Calculated properties

a single Ag impurity in OSG (SiCOH) with a CH3/Si ratio of 1 (Fermi level at mid-gap) was studied in r2SCAN+rVV10 on r2SCAN geometries (remark: not checked against measurements; the glass is a bond-switching model), where its stable charge state q equals 1 e.
a single Mg impurity atom in a borosilicate glass of composition four B to 15 Si (Fermi level at mid-gap) was studied in r2SCAN meta-GGA (remark: not checked against measurements; the glass is a bond-switching model), where its stable charge state q equals 2 e.
interstitial Ag in amorphous LaAlO$_{3}$ (Fermi level at mid-gap) was studied in r2SCAN+rVV10 on r2SCAN geometries (remark: not checked against measurements; a learned potential made the glass), where its stable charge state q equals 1 e.
interstitial Rh in amorphous Ta$_{3}$N$_{5}$ (Fermi level at mid-gap) was studied in r2SCAN+rVV10 on r2SCAN geometries (remark: not checked against measurements; a learned potential made the glass), where its stable charge state q equals 3 e.
Within HSE06 on r2SCAN geometries, substitutional Cu on the Si site at the Si-core vacancy-type Frank partial in SiC (No. 186) (4H polytype, Burgers vector 1/4[0001], line along ⟨11-20⟩, fault plane (0001), lowest core structure found, one defect per 12.3 Å of line) (remark: not checked against measurements) is found to have a most stable charge state at the dislocation core with the Fermi level at mid-gap of -1 e, a lowest-formation-energy charge state in the bulk crystal, E$_{F}$ at midgap of -1 e, a (0/-1) transition level above the bulk valence band maximum for the defect at the dislocation core of 1.48 eV, an ε(+1/0) − E$_{VBM}$ in the bulk of 0.04 eV, an ε(0/-1) − E$_{VBM}$ in the bulk of 1.23 eV and an ε(-1/-2) − E$_{VBM}$ in the bulk of 1.87 eV.
interstitial Ca in amorphous La$_{2}$O$_{3}$ (Fermi level at mid-gap) was studied in PBEsol on r2SCAN geometries (remark: not checked against measurements; a learned potential made the glass), where its stable charge state q equals 2 e.
Within HSE06 on r2SCAN geometries, V_As at the As core of the vacancy-type Frank partial in GaAs (No. 216) (Burgers vector 1/3⟨111⟩, line along ⟨110⟩, fault plane (111), lowest core structure found, one defect per 16.0 Å of line) (remark: not checked against measurements) is found to have a most stable charge state at the dislocation core with the Fermi level at mid-gap of 1 e, a lowest-formation-energy charge state in the bulk crystal, E$_{F}$ at midgap of 1 e, an ε(+3/+1) − E$_{VBM}$ in the bulk of 0.08 eV, an ε(+1/-1) − E$_{VBM}$ in the bulk of 0.80 eV and an ε(-1/-3) − E$_{VBM}$ in the bulk of 1.13 eV.
an additional Zn atom in BPSG containing three B and two P atoms for every 14 Si atoms (Fermi level at mid-gap) was studied in r2SCAN+rVV10 on r2SCAN geometries (remark: not checked against measurements; the glass is a bond-switching model; no lower charge was tried), where its stable charge state q equals 0.00 e.
Within HSE06 on r2SCAN geometries, In_B substitutional defect at a 30° Shockley partial with B core in BP (No. 216) (Burgers vector 1/6⟨112⟩, line along ⟨110⟩, glide plane (111), core structure: glide set, with its core atoms paired along the line, one defect per 12.8 Å of line) (remark: not checked against measurements) is found to have a most stable charge state at the dislocation core with the Fermi level at mid-gap of 0.00 e, a lowest-formation-energy charge state in the bulk crystal, E$_{F}$ at midgap of 0.00 e and a (+2/0) transition level above the bulk valence band maximum for the defect at the dislocation core of 0.27 eV.
an extra Ag atom in amorphous In2O3 (Fermi level at mid-gap) was studied in DD-PBE0 on r2SCAN geometries (remark: not checked against measurements; a learned potential made the glass), where its stable charge state q equals 2 e.
Within r2SCAN+rVV10 on r2SCAN geometries, interstitial Mo in a-SiCN:H with 21 at.% H (Fermi level at mid-gap) (remark: not checked against measurements; the glass is a bond-switching model; no lower charge was tried; the guest binds to a flaw of the glass in some cells) is found to have a stable charge state q of 0.00 e.
Within DD-PBE0 on r2SCAN geometries, an extra Mo atom in amorphous La2Si2O7 (Fermi level at mid-gap) (remark: not checked against measurements; a learned potential made the glass; a higher charge may be more stable) is found to have a stable charge state q of 4 e.
Within r2SCAN meta-GGA, an extra Sc atom in hydrogenated amorphous silicon nitride (SiN:H) with 20% H (Fermi level at mid-gap) (remark: not checked against measurements; the glass is a bond-switching model; the guest binds to a flaw of the glass in some cells) is found to have a stable charge state q of 1 e.
Within DD-PBE0 on r2SCAN geometries, interstitial Mo in amorphous Ga$_{2}$O$_{3}$ (Fermi level at mid-gap) (remark: not checked against measurements; a learned potential made the glass; a higher charge may be more stable; charge or spin leaves the guest in some cells; an electronic state is unsure; this method may prefer other sites) is found to have a stable charge state q of 5 e.
a single Rh impurity atom in a borosilicate glass of composition four B to 15 Si (Fermi level at mid-gap) was studied in HSE06 on r2SCAN geometries (remark: not checked against measurements; the glass is a bond-switching model), where its stable charge state q equals 1 e.
interstitial Rh in amorphous MgSiO$_{3}$ (Fermi level at mid-gap) was studied in HSE06 on r2SCAN geometries (remark: not checked against measurements; a learned potential made the glass), where its stable charge state q equals 1 e.
an extra Ni atom in fluorosilicate glass (SiOF) with 7% F (Fermi level at mid-gap) was studied in HSE06 on r2SCAN geometries (remark: not checked against measurements; the glass is a bond-switching model), where its stable charge state q equals 1 e.
interstitial Ge in amorphous AlN (Fermi level at mid-gap) was studied in PBEsol on r2SCAN geometries (remark: not checked against measurements; a learned potential made the glass; no lower charge was tried), where its stable charge state q equals 0.00 e.
Within r2SCAN+rVV10 on r2SCAN geometries, an interstitial Ag in OSG (SiCOH) (a quarter of bridging linkages CH$_{2}$) (Fermi level at mid-gap) (remark: not checked against measurements; the glass is a bond-switching model) is found to have a stable charge state q of 1 e.
Within DD-PBE0 on r2SCAN geometries, interstitial Co in amorphous MgSiO$_{3}$ (Fermi level at mid-gap) (remark: not checked against measurements; a learned potential made the glass) is found to have a stable charge state q of 2 e.
an extra Ag atom in hydrogenated amorphous carbon (a-C:H) with 36% H (Fermi level at mid-gap) was studied in DD-PBE0 on r2SCAN geometries (remark: not checked against measurements; the glass is a bond-switching model; charge or spin leaves the guest in some cells; an electronic state is unsure), where its stable charge state q equals 0.00 e.
Within HSE06 on r2SCAN geometries, Ga on Al's site at the Al core of the 90° Shockley partial in AlSb (F-43m) (Burgers vector 1/6⟨112⟩, line along ⟨110⟩, glide plane (111), core structure: glide set, with the double-period reconstruction, one defect per 17.5 Å of line) (remark: not checked against measurements) is found to have a most stable charge state at the dislocation core with the Fermi level at mid-gap of 0.00 e and a lowest-formation-energy charge state in the bulk crystal, E$_{F}$ at midgap of 0.00 e.
interstitial Zn in amorphous GeO$_{2}$ (Fermi level at mid-gap) was studied in DD-PBE0 on r2SCAN geometries (remark: not checked against measurements; a learned potential made the glass), where its stable charge state q equals 2 e.
Within HSE06 on r2SCAN geometries, Na_i at a pure-edge threading dislocation with b = 1/3⟨11-20⟩ in AlN (No. 186) (Burgers vector 1/3⟨11-20⟩, line along [0001], glide plane (1-100), core structure: 4 ring, one defect per 10.0 Å of line) (remark: not checked against measurements) is found to have a most stable charge state at the dislocation core with the Fermi level at mid-gap of 1 e, a lowest-formation-energy charge state in the bulk crystal, E$_{F}$ at midgap of 1 e, a (+1/-1) transition level above the bulk valence band maximum for the defect at the dislocation core of 2.87 eV, a (-1/-2) transition level above the bulk valence band maximum for the defect at the dislocation core of 3.54 eV and an ε(+1/-1) − E$_{VBM}$ in the bulk of 5.30 eV.